Computed values

In2TeSe in Fmmm by MACE-MPA-0 (machine-learned potential) (remark: without LO-TO splitting) => highest Γ-point phonon frequency 206 cm⁻¹
AlGeRh2Y in No. 129 by SevenNet-0 (machine-learned potential) (remark: without LO-TO splitting) => highest Γ-point phonon frequency 305 cm⁻¹
CuCoSnSe4 in Imma by MACE-MPA-0 (machine-learned potential) (remark: without LO-TO splitting) => highest Γ-point phonon frequency 246 cm⁻¹
Ag2CaS4Sn in No. 23 by PET-OMAD-S (machine-learned potential) (remark: doubtful: it relaxed to a cell whose proportions differ from the given one's by over 8%; without LO-TO splitting) => highest Γ-point phonon frequency 342 cm⁻¹
TiMoNbO6 in P-31c by MACE-MPA-0 (machine-learned potential) (remark: not the ground state; without LO-TO splitting) => highest Γ-point phonon frequency 690 cm⁻¹
GaIrMgTi in No. 216 by PET-OMAD-S (machine-learned potential) (remark: without LO-TO splitting) => highest Γ-point phonon frequency 332 cm⁻¹
TiZnAl in P63/mmc by PET-OMat-S (machine-learned potential) (remark: without LO-TO splitting) => highest Γ-point phonon frequency 344 cm⁻¹
IrNi3Si2 in No. 187 by PET-OMat-S (machine-learned potential) (remark: without LO-TO splitting) => highest Γ-point phonon frequency 429 cm⁻¹
C8H32B6CrO2 in No. 14, external pressure of 1.5 GPa by r²SCAN+rVV10 (remark: not the ground state; doubtful: the cells may be in different spin or electronic states, so their differences needn't come from the stated change; without LO-TO splitting) => highest Γ-point phonon frequency 3144 cm⁻¹
F2Fr3H in No. 164 by HSEsol (remark: without LO-TO splitting) => highest Γ-point phonon frequency 684 cm⁻¹
Zr5IrGa2 in I4/mmm by DFT (PBEsol) (remark: without LO-TO splitting) => highest Γ-point phonon frequency 227 cm⁻¹
CdMg3O4 in No. 25 by MACE-MPA-0 (machine-learned potential) (remark: without LO-TO splitting) => highest Γ-point phonon frequency 530 cm⁻¹
GdP2Y in No. 166 by PET-OMat-S (machine-learned potential) (remark: without LO-TO splitting) => highest Γ-point phonon frequency 292 cm⁻¹
V7Zn in I4/mmm by DFT (PBEsol) (remark: without LO-TO splitting) => highest Γ-point phonon frequency 287 cm⁻¹
Ni6Pd2Pt in No. 12 by EAM (force field) (remark: without LO-TO splitting) => highest Γ-point phonon frequency 262 cm⁻¹
AlLu2O6Sc in No. 12, uniaxial [010] strain of +3%, laterally clamped by DFT (PBEsol) (remark: without LO-TO splitting) => highest Γ-point phonon frequency 681 cm⁻¹
HfSn4TiZr4 in No. 83 by DFT (PBEsol) (remark: without LO-TO splitting) => highest Γ-point phonon frequency 243 cm⁻¹
AuPd2Ta in No. 139 by HSE06 hybrid DFT (remark: without LO-TO splitting) => highest Γ-point phonon frequency 198 cm⁻¹
Bi2SnZn in No. 123 by PET-OMat-S (machine-learned potential) (remark: without LO-TO splitting) => highest Γ-point phonon frequency 78 cm⁻¹
GeHfIrMn in No. 216 by vdW-DF3-opt1 (remark: without LO-TO splitting) => highest Γ-point phonon frequency 225 cm⁻¹
C3HfSiTa3 in No. 160 by MACE-MPA-0 (machine-learned potential) (remark: without LO-TO splitting) => highest Γ-point phonon frequency 629 cm⁻¹
B4NiSc2 in No. 72 by SevenNet-l3i5 (machine-learned potential) (remark: without LO-TO splitting) => highest Γ-point phonon frequency 1197 cm⁻¹
F6MoSr in No. 225 by DFT (PBEsol) (remark: without LO-TO splitting) => highest Γ-point phonon frequency 633 cm⁻¹
ILiO2 in No. 63 by MACE-MPA-0+D3(BJ) (machine-learned potential) (remark: without LO-TO splitting) => highest Γ-point phonon frequency 673 cm⁻¹
As4Sn3 in No. 215, external pressure of 2 GPa by r2SCAN meta-GGA (remark: without LO-TO splitting) => highest Γ-point phonon frequency 232 cm⁻¹
CuNbRu in No. 107 by MACE-MPA-0 (machine-learned potential) (remark: without LO-TO splitting) => highest Γ-point phonon frequency 198 cm⁻¹
CuPt5 in No. 65 by SevenNet-l3i5 (machine-learned potential) (remark: without LO-TO splitting) => highest Γ-point phonon frequency 160 cm⁻¹
strontium digallide (SrGa2) in No. 191 by DFT (PBEsol) (remark: without LO-TO splitting) => highest Γ-point phonon frequency 225 cm⁻¹
Hg2SiTe4 in No. 121 by MACE-MPA-0 (machine-learned potential) (remark: without LO-TO splitting) => highest Γ-point phonon frequency 321 cm⁻¹
Pb2S6Sn3Zn in No. 12 by PET-MAD-S 1.6 (machine-learned potential) (remark: without LO-TO splitting) => highest Γ-point phonon frequency 359 cm⁻¹
Ba2Bi3Pd3 in No. 71 by PET-OMat-S (machine-learned potential) (remark: without LO-TO splitting) => highest Γ-point phonon frequency 162 cm⁻¹
C10H8Br2I2N2Pd in No. 2 by rVV10 (remark: without LO-TO splitting) => highest Γ-point phonon frequency 3119 cm⁻¹